Crystal, Space group, Case, Theory, Surface energy [J/m^2]
ScHf3N4, #65, (021) slab, DFT (r2SCAN), 1.66